First-principles data

At the r2SCAN+rVV10 level, monoclinic Al:ZrO₂ (space group P21/c) with 6.25% Al on the cation sublattice, 1.56% compensating vacancies on the O sublattice and sequential dopant filling of adjacent cation layers perpendicular to the polar phase's c axis (relaxed lattice, Zr₃₀Al₂O₆₃ simulation cell) shows a mean Z* of Al of 3.29 e, a mean Z* of Zr of 5.24 e and a mean Z* of O of -2.60 e.